Relaxed structures from a DFT study of B on Si's site at the C core of the 90° Shockley partial in SiC (F-43m)

They can include metastable forms and reference structures, such as a clean host or a free molecule. Learned potentials proposed many of the starting structures, and made any amorphous part.

The defect in the dipole's cell (BC288Si287, charge -1), relaxed in r2SCAN:
576
Lattice="15.0888 -15.1411 0.0158 16.9147 15.1411 -0.0209 0 0 12.3218" pbc="T T T"
Si 17.457 -12.285 0.011
Si 13.836 -9.779 0.009
C 8.443 -7.882 0.016
C 13.825 -7.882 0.006
Si 15.611 -7.253 0.006
C 15.649 -5.363 0.006
C 20.928 -5.383 0.008
Si 22.702 -4.785 0.021
Si 6.599 -4.695 0.01
Si 17.439 -4.733 0.003
C 22.75 -2.906 0.031
C 6.523 -2.804 0.005
C 12.198 -2.823 0.001
C 17.548 -2.844 0
Si 2.869 -2.196 0.01
Si 14.039 -2.196 0.003
C 2.613 -0.309 0.031
C 14.296 -0.312 0.004
Si 0.806 0.321 0.002
Si 6.049 0.361 0.017
C 16.279 2.212 -0.002
C 27.267 2.158 0.004
Si 18.083 2.841 -0.006
Si 29.04 2.827 -0.008
Si 12.824 2.901 0
C 18.153 4.733 0.001
C 23.551 4.677 0.026
C 12.866 4.767 0.005
Si 25.351 5.327 0.003
Si 14.628 5.381 0.002
Si 19.951 5.352 0.004
C 9.338 7.242 -0.003
C 14.633 7.257 0.005
C 19.966 7.252 0.001
Si 11.097 7.866 0.013
Si 16.397 7.889 -0.001
Si 21.755 7.886 0.005
C 11.069 9.729 0.034
C 16.359 9.776 -0.006
C 21.73 9.789 -0.005
Si 12.812 10.364 -0.002
Si 18.122 10.409 -0.009
C 18.025 12.298 -0.017
Si 24.52 -2.331 0.127
Si 10.915 0.502 0.138
Si 23.547 2.744 0.058
C 25.053 -0.505 0.596
Si 8.814 0.505 1.165
C 26.586 -0.493 1.314
C 9.411 -2.732 1.449
C 13.051 -12.935 1.545
Si 14.812 -12.296 1.549
C 14.738 -10.406 1.548
C 20.031 -10.368 1.531
Si 16.506 -9.771 1.547
C 11.131 -7.885 1.546
C 16.492 -7.885 1.546
C 21.775 -7.884 1.539
Si 12.931 -7.253 1.547
Si 18.264 -7.25 1.544
C 12.969 -5.351 1.547
C 18.294 -5.369 1.545
C 7.55 -5.297 1.547
Si 20.071 -4.753 1.546
Si 9.368 -4.661 1.508
Si 14.776 -4.729 1.546
C 20.153 -2.87 1.543
C 14.884 -2.836 1.548
Si 26.953 -2.33 1.546
Si 11.341 -2.15 1.527
Si 16.706 -2.204 1.539
C 22.173 -0.384 1.49
C 16.94 -0.318 1.527
Si 18.77 0.308 1.497
Si 30.168 0.31 1.508
C 3.26 2.228 1.533
C 13.648 2.222 1.541
C 18.963 2.198 1.528
C 8.449 2.318 1.466
Si 26.268 2.723 1.549
Si 20.8 2.799 1.531
Si 4.982 2.904 1.516
Si 10.2 2.949 1.525
Si 15.427 2.851 1.541
C 15.494 4.738 1.542
C 20.848 4.707 1.542
C 26.244 4.667 1.538
C 10.219 4.796 1.538
Si 6.697 5.403 1.508
Si 11.986 5.388 1.543
Si 17.275 5.369 1.541
C 17.288 7.26 1.54
C 22.668 7.251 1.548
Si 13.742 7.879 1.545
Si 19.069 7.89 1.539
C 13.705 9.754 1.544
C 19.038 9.787 1.535
Si 15.453 10.398 1.533
Si 20.818 10.43 1.534
C 15.357 12.282 1.517
Si 17.097 12.93 1.52
C 16.884 14.821 1.517
Si 11.131 -9.805 1.551
Si 23.546 -7.292 1.55
Si 7.545 -7.232 1.558
C 23.54 -5.448 1.561
Si 25.288 -4.832 1.619
C 3.821 -2.814 1.554
Si 21.931 -2.276 1.554
Si 5.607 -2.145 1.568
C 5.335 -0.258 1.613
C 11.758 -0.298 1.59
Si 3.478 0.343 1.563
Si 13.503 0.33 1.56
Si 22.656 5.324 1.565
C 11.983 7.25 1.553
C 25.255 -2.993 1.7
C 24.386 2.105 1.653
Si 23.925 0.224 1.863
C 9.092 -0.276 2.893
Si 8.602 -2.103 3.021
C 29.276 -0.335 3.009
Si 21.348 0.264 3.019
Si 27.396 0.261 2.959
Si 7.578 2.948 3.015
C 7.579 4.801 3.043
C 15.714 -12.927 3.088
Si 17.463 -12.287 3.092
C 12.051 -10.422 3.088
C 17.395 -10.403 3.087
Si 13.834 -9.783 3.087
Si 19.15 -9.76 3.081
C 8.443 -7.883 3.095
C 13.825 -7.887 3.086
C 19.132 -7.889 3.083
Si 15.61 -7.256 3.085
Si 20.897 -7.273 3.081
Si 10.237 -7.231 3.083
C 15.648 -5.366 3.085
C 20.904 -5.418 3.087
C 10.258 -5.301 3.071
Si 22.672 -4.845 3.094
Si 12.084 -4.703 3.087
Si 17.436 -4.734 3.084
Si 6.651 -4.638 3.093
C 22.676 -3.021 3.093
C 27.839 -2.901 3.099
C 12.168 -2.804 3.097
C 17.54 -2.848 3.082
C 6.644 -2.669 3.091
Si 2.86 -2.199 3.087
Si 14.031 -2.19 3.092
Si 19.333 -2.225 3.08
C 2.621 -0.308 3.086
C 14.3 -0.306 3.112
C 19.55 -0.336 3.058
Si 0.818 0.322 3.069
Si 10.866 0.348 3.092
Si 16.11 0.323 3.087
C 11.015 2.238 3.06
C 16.287 2.212 3.079
C 21.661 2.155 3.096
C 27.243 2.163 3.063
C 5.822 2.351 3.068
Si 18.09 2.839 3.074
Si 29.03 2.817 3.059
Si 12.789 2.858 3.076
C 12.844 4.739 3.083
C 18.159 4.735 3.078
C 23.547 4.68 3.127
Si 25.353 5.326 3.086
Si 9.342 5.402 3.074
Si 14.616 5.367 3.082
Si 19.958 5.355 3.082
C 14.624 7.248 3.084
C 9.337 7.252 3.083
C 19.976 7.263 3.079
Si 11.104 7.853 3.102
Si 16.391 7.885 3.08
Si 21.771 7.903 3.084
C 11.085 9.703 3.128
C 16.354 9.772 3.075
C 21.761 9.828 3.075
Si 12.819 10.362 3.093
Si 18.118 10.407 3.072
C 18.018 12.296 3.062
Si 14.454 12.917 3.053
Si 6.013 0.5 3.215
Si 23.536 2.751 3.184
Si 24.358 -2.35 3.266
C 23.848 -0.514 3.728
Si 8.106 0.511 4.25
C 22.31 -0.503 4.406
C 26.735 -0.38 4.545
C 8.438 2.32 4.55
C 13.038 -12.938 4.621
Si 14.806 -12.302 4.627
C 14.735 -10.409 4.628
C 20.029 -10.364 4.631
Si 11.149 -9.782 4.629
Si 16.504 -9.774 4.627
C 11.141 -7.872 4.623
C 16.49 -7.887 4.626
C 21.778 -7.881 4.622
Si 18.261 -7.254 4.624
Si 23.547 -7.28 4.64
Si 7.544 -7.233 4.636
Si 12.937 -7.248 4.625
C 12.974 -5.351 4.622
C 18.29 -5.376 4.625
C 23.543 -5.43 4.647
C 7.549 -5.301 4.632
Si 20.066 -4.766 4.626
Si 9.365 -4.663 4.623
Si 14.78 -4.729 4.625
C 20.141 -2.893 4.624
C 3.803 -2.832 4.622
C 14.891 -2.84 4.626
C 9.403 -2.734 4.619
Si 21.916 -2.331 4.62
Si 26.95 -2.274 4.637
Si 16.709 -2.204 4.625
Si 5.572 -2.146 4.628
C 16.944 -0.318 4.623
Si 3.416 0.334 4.646
Si 13.44 0.342 4.648
Si 18.75 0.312 4.606
Si 30.148 0.308 4.569
C 3.253 2.228 4.622
C 13.636 2.224 4.621
C 18.951 2.204 4.618
Si 15.424 2.848 4.617
Si 20.781 2.815 4.623
Si 26.338 2.803 4.636
Si 4.978 2.909 4.62
Si 10.194 2.903 4.598
C 15.492 4.736 4.621
C 20.841 4.718 4.627
C 26.28 4.711 4.621
C 10.214 4.768 4.609
Si 22.65 5.336 4.649
Si 6.699 5.402 4.594
Si 11.981 5.377 4.627
Si 17.274 5.365 4.619
C 11.982 7.241 4.64
C 17.287 7.256 4.619
C 22.665 7.257 4.63
Si 13.742 7.873 4.627
Si 19.068 7.886 4.619
C 13.709 9.746 4.628
C 19.034 9.78 4.612
Si 15.453 10.399 4.615
Si 20.812 10.421 4.613
C 15.359 12.288 4.603
Si 17.1 12.931 4.602
C 16.886 14.824 4.583
Si 25.298 -4.82 4.688
C 25.271 -2.973 4.747
Si 11.298 -2.153 4.651
C 5.161 -0.283 4.682
C 11.577 -0.268 4.695
C 24.558 2.139 4.739
Si 24.988 0.25 4.958
C 7.825 -0.284 5.961
Si 8.319 -2.138 6.093
C 19.642 -0.339 6.106
C 29.359 -0.338 6.125
Si 21.528 0.252 6.057
Si 27.563 0.26 6.081
C 21.693 2.154 6.139
C 5.874 2.256 6.144
Si 7.588 2.935 6.102
C 7.578 4.79 6.129
Si 9.344 5.391 6.149
C 18.026 12.299 6.145
Si 14.452 12.908 6.148
C 15.708 -12.927 6.169
Si 17.457 -12.285 6.172
C 12.055 -10.414 6.17
C 17.395 -10.398 6.168
Si 13.837 -9.778 6.17
Si 19.148 -9.742 6.163
C 8.443 -7.881 6.177
C 13.825 -7.882 6.168
C 19.138 -7.87 6.164
Si 15.611 -7.253 6.168
Si 20.909 -7.252 6.164
Si 10.242 -7.241 6.164
C 15.649 -5.362 6.168
C 20.929 -5.382 6.168
C 10.273 -5.327 6.151
Si 22.704 -4.783 6.19
Si 6.599 -4.695 6.171
Si 12.093 -4.714 6.163
Si 17.44 -4.733 6.167
C 22.755 -2.902 6.189
C 27.826 -2.911 6.18
C 6.523 -2.804 6.166
C 12.198 -2.822 6.162
C 17.55 -2.844 6.167
Si 2.869 -2.196 6.171
Si 14.039 -2.196 6.165
Si 19.358 -2.223 6.164
C 2.613 -0.308 6.192
C 14.297 -0.312 6.165
Si 0.807 0.321 6.164
Si 16.099 0.323 6.154
Si 6.049 0.361 6.177
C 16.279 2.212 6.159
C 27.269 2.158 6.164
C 11.071 2.347 6.154
Si 23.551 2.742 6.232
Si 18.083 2.841 6.156
Si 29.041 2.828 6.153
Si 12.824 2.901 6.161
C 18.153 4.734 6.161
C 23.551 4.678 6.19
C 12.866 4.766 6.166
Si 25.352 5.328 6.165
Si 14.628 5.381 6.163
Si 19.951 5.353 6.166
C 9.339 7.243 6.16
C 14.633 7.257 6.166
C 19.966 7.253 6.162
Si 11.099 7.865 6.185
Si 16.397 7.89 6.16
Si 21.755 7.886 6.167
C 11.072 9.726 6.217
C 16.359 9.776 6.156
C 21.729 9.789 6.156
Si 12.815 10.364 6.17
Si 18.122 10.409 6.152
Si 10.915 0.502 6.299
Si 24.526 -2.332 6.373
C 25.061 -0.499 6.758
Si 8.814 0.505 7.326
C 26.59 -0.488 7.476
C 9.41 -2.732 7.609
C 8.449 2.318 7.627
C 13.052 -12.934 7.706
Si 14.813 -12.296 7.71
C 14.739 -10.405 7.709
C 20.031 -10.367 7.692
Si 11.13 -9.805 7.712
Si 16.507 -9.77 7.708
C 11.131 -7.885 7.707
C 16.494 -7.883 7.707
C 21.777 -7.881 7.7
Si 12.931 -7.253 7.709
Si 23.548 -7.285 7.714
Si 7.545 -7.232 7.719
Si 18.267 -7.248 7.706
C 12.969 -5.351 7.709
C 18.299 -5.367 7.706
C 23.542 -5.446 7.722
C 7.55 -5.297 7.708
Si 9.368 -4.661 7.669
Si 14.777 -4.728 7.708
Si 20.08 -4.749 7.712
C 20.176 -2.87 7.712
C 3.822 -2.813 7.715
C 14.885 -2.835 7.71
Si 26.911 -2.332 7.741
Si 11.341 -2.15 7.688
Si 16.707 -2.203 7.703
Si 5.607 -2.145 7.729
C 22.185 -0.388 7.653
C 16.941 -0.317 7.689
Si 3.478 0.343 7.724
Si 13.503 0.33 7.721
Si 18.772 0.309 7.663
Si 30.169 0.311 7.671
C 3.26 2.229 7.694
C 13.648 2.221 7.702
C 18.962 2.199 7.69
Si 26.264 2.719 7.713
Si 20.8 2.799 7.696
Si 4.982 2.905 7.677
Si 10.2 2.949 7.686
Si 15.426 2.851 7.702
C 15.494 4.738 7.703
C 20.847 4.708 7.703
C 26.245 4.666 7.699
C 10.219 4.796 7.7
Si 22.656 5.324 7.728
Si 6.698 5.405 7.669
Si 11.987 5.386 7.706
Si 17.275 5.369 7.701
C 11.986 7.246 7.718
C 17.289 7.26 7.701
C 22.667 7.251 7.709
Si 13.743 7.878 7.708
Si 19.069 7.89 7.7
C 13.709 9.752 7.709
C 19.038 9.787 7.696
Si 15.455 10.397 7.697
Si 20.818 10.43 7.695
C 15.364 12.282 7.684
Si 17.101 12.93 7.683
C 16.885 14.822 7.678
Si 25.277 -4.793 7.804
Si 21.974 -2.281 7.751
C 5.335 -0.257 7.774
C 11.758 -0.298 7.751
C 24.39 2.091 7.82
C 25.204 -2.961 7.961
Si 23.943 0.173 8.062
C 9.092 -0.276 9.054
Si 27.394 0.262 9.12
C 15.715 -12.926 9.249
C 12.051 -10.421 9.249
C 17.397 -10.401 9.248
Si 13.834 -9.782 9.248
Si 19.152 -9.756 9.242
C 13.825 -7.886 9.247
C 19.138 -7.884 9.244
Si 15.611 -7.255 9.246
Si 20.905 -7.262 9.242
Si 10.237 -7.232 9.244
C 15.65 -5.365 9.246
C 20.919 -5.405 9.248
C 10.258 -5.302 9.232
Si 12.083 -4.703 9.248
Si 17.44 -4.733 9.245
C 17.545 -2.846 9.243
Si 2.862 -2.198 9.249
Si 19.346 -2.225 9.242
Si 8.601 -2.103 9.182
C 2.622 -0.307 9.248
C 19.557 -0.335 9.22
C 29.276 -0.334 9.169
Si 0.819 0.323 9.23
Si 16.11 0.324 9.247
Si 21.364 0.256 9.185
C 11.015 2.238 9.221
C 16.286 2.213 9.239
C 27.245 2.164 9.224
C 5.822 2.351 9.229
Si 18.09 2.84 9.235
Si 29.029 2.817 9.22
Si 7.578 2.949 9.175
Si 12.79 2.857 9.237
C 12.845 4.737 9.244
C 18.159 4.735 9.239
C 7.58 4.801 9.204
Si 25.351 5.323 9.246
Si 9.342 5.403 9.235
Si 14.617 5.366 9.243
Si 19.958 5.356 9.243
C 14.626 7.246 9.245
C 9.337 7.252 9.244
C 19.976 7.264 9.24
Si 16.392 7.884 9.241
Si 21.771 7.903 9.245
C 16.356 9.771 9.236
C 21.761 9.829 9.236
Si 18.119 10.407 9.233
C 18.021 12.296 9.224
Si 14.449 12.917 9.215
Si 17.464 -12.285 9.253
C 8.442 -7.885 9.256
Si 22.694 -4.811 9.258
Si 6.651 -4.638 9.254
C 22.793 -2.989 9.267
C 27.839 -2.902 9.261
C 12.167 -2.804 9.257
C 6.644 -2.669 9.252
Si 14.03 -2.19 9.252
C 14.299 -0.306 9.273
Si 10.866 0.348 9.253
C 21.661 2.153 9.257
Si 23.537 2.742 9.341
C 23.547 4.677 9.288
Si 11.102 7.858 9.262
C 11.085 9.703 9.29
Si 12.814 10.364 9.254
Si 6.013 0.501 9.376
B 24.307 -2.383 9.467
C 23.886 -0.621 9.871
Si 8.106 0.511 10.411
C 22.329 -0.513 10.567
C 26.738 -0.377 10.705
Si 30.146 0.308 10.729
C 8.438 2.32 10.71
C 16.886 14.825 10.744
C 13.038 -12.938 10.782
Si 14.806 -12.301 10.788
C 14.735 -10.409 10.789
C 20.03 -10.364 10.792
Si 11.147 -9.785 10.789
Si 16.505 -9.773 10.788
C 11.14 -7.874 10.784
C 16.491 -7.887 10.787
C 21.778 -7.88 10.783
Si 18.263 -7.252 10.784
Si 23.547 -7.277 10.798
Si 7.543 -7.234 10.797
Si 12.936 -7.249 10.786
C 12.974 -5.352 10.783
C 18.294 -5.374 10.786
C 23.542 -5.433 10.809
C 7.549 -5.301 10.793
Si 20.072 -4.761 10.783
Si 25.282 -4.782 10.824
Si 9.365 -4.663 10.784
Si 14.78 -4.729 10.785
C 20.16 -2.892 10.779
C 25.197 -2.935 10.8
C 3.804 -2.832 10.783
C 14.891 -2.84 10.785
C 9.403 -2.734 10.78
Si 21.955 -2.338 10.755
Si 26.896 -2.273 10.76
Si 11.298 -2.153 10.812
Si 16.708 -2.204 10.782
Si 5.572 -2.146 10.789
C 5.162 -0.283 10.843
C 16.944 -0.318 10.782
Si 3.416 0.335 10.807
Si 13.439 0.341 10.809
Si 18.752 0.312 10.764
C 3.253 2.228 10.783
C 13.636 2.223 10.782
C 18.951 2.204 10.778
Si 15.424 2.848 10.778
Si 20.78 2.814 10.781
Si 26.333 2.793 10.795
Si 4.978 2.91 10.781
Si 10.194 2.903 10.759
C 15.492 4.736 10.782
C 20.84 4.718 10.787
C 26.277 4.706 10.782
C 10.215 4.767 10.77
Si 22.649 5.335 10.807
Si 6.699 5.403 10.755
Si 11.982 5.376 10.787
Si 17.274 5.365 10.78
C 11.983 7.239 10.798
C 17.288 7.256 10.78
C 22.664 7.257 10.79
Si 13.742 7.872 10.787
Si 19.068 7.886 10.78
C 13.711 9.744 10.786
C 19.034 9.78 10.773
Si 15.454 10.398 10.775
Si 20.812 10.421 10.774
C 15.361 12.287 10.76
Si 17.1 12.931 10.761
C 11.577 -0.268 10.856
C 24.552 2.121 10.893
Si 24.979 0.217 11.088
C 7.825 -0.284 12.122
Si 21.53 0.246 12.199
Si 27.558 0.259 12.236
C 15.708 -12.927 12.331
C 12.054 -10.414 12.331
C 17.395 -10.398 12.329
Si 19.148 -9.742 12.324
C 19.138 -7.87 12.325
Si 20.908 -7.253 12.323
Si 10.241 -7.241 12.325
C 10.273 -5.327 12.312
Si 12.093 -4.715 12.323
C 27.815 -2.912 12.309
Si 19.355 -2.223 12.309
Si 8.319 -2.138 12.254
C 19.641 -0.339 12.264
C 29.356 -0.338 12.285
Si 16.098 0.323 12.313
C 21.692 2.152 12.297
C 5.874 2.256 12.305
C 11.071 2.347 12.315
Si 7.588 2.935 12.263
C 7.578 4.789 12.289
Si 9.344 5.39 12.309
Si 14.446 12.908 12.293
